Calculated properties

baddeleyite-type HfO2, complex formed by Hf-site W and O-site C, charge -2, spin 1, on the O site with 4 Hf at a mean 2.20 Å, about C1 symmetry, nucleus: Hf with 6 O at 2.06 to 2.28 Å and 1 C at 2.17 Å, 3.24 Å from the atom with the most spin by HSE06 (remark: hardly checked against measurements for such a metal; the isotropic part lacks core polarization) → principal component of A(¹⁷⁷Hf) with the smallest absolute value 16.3 MHz, ¹⁷⁷Hf principal hyperfine coupling constant (middle by magnitude) 16.7 MHz, largest-magnitude principal value of the ¹⁷⁷Hf hyperfine tensor 18.7 MHz
baddeleyite (ZrO2), complex formed by Zr-site Hf and O-site C, charge +1, spin 1/2, on the O site with 3 Zr at a mean 2.09 Å, about C1 symmetry, nucleus: Hf with 6 O at 2.08 to 2.27 Å and 1 C at 2.22 Å, part of the defect, 2.22 Å from the atom with the most spin by HSE06 (remark: the isotropic part lacks core polarization) → principal component of A(¹⁷⁷Hf) with the smallest absolute value -12.5 MHz, ¹⁷⁷Hf principal hyperfine coupling constant (middle by magnitude) -16.3 MHz, largest-magnitude principal value of the ¹⁷⁷Hf hyperfine tensor -17.3 MHz
ordered Hf0.5Zr0.5O2 (space group Pc), complex formed by a vacant O site and Hf-site Sr, polar orthorhombic phase, Hf and Zr in alternate (001) planes, charge +1, spin 1/2, on the O site with 2 Hf and 1 Zr at a mean 2.11 Å, about C1 symmetry, nucleus: Hf with 7 O at 2.09 to 2.23 Å, 3.81 Å from the atom with the most spin by HSE06 (remark: this charge is never the stable one; the isotropic part lacks core polarization) → principal component of A(¹⁷⁷Hf) with the smallest absolute value -8.53 MHz, ¹⁷⁷Hf principal hyperfine coupling constant (middle by magnitude) -11.7 MHz, largest-magnitude principal value of the ¹⁷⁷Hf hyperfine tensor -12.3 MHz